Simulation summary

Calculations on the complex formed by a C dopant on an O site and a N dopant on an O site (C_O–N_O) in monoclinic ZrO2 (charge +3, at a 3-fold site of O, C1 symmetry) with RPBE at r2SCAN's lattice yield a C-N bond distance at the defect site of 1.189 Å.